First-principles data

[PBEsol] Zn4SeS3 (Cm): ZnSe–ZnS mixing energy (P63mc endmembers as reference) = 8.480 meV/atom